Simulation summary

Y3Rh2IrSn3 in P-62m
functional: r²SCAN
E_f: -0.93 eV atom⁻¹

Mg5Cu in C2/m
functional: r²SCAN
average Mg Bader charge: 0.70 e
average Cu Bader charge: -3.52 e